Calculated properties

At the DFT-r2SCAN level, tetragonal MnIn (P4/mmm) shows a polycrystalline longitudinal elastic wave velocity v_l of 3.635 km/s, a transverse elastic wave velocity in the polycrystal of 2.151 km/s and an elastic-constant Debye temperature T_D of 268.4 K.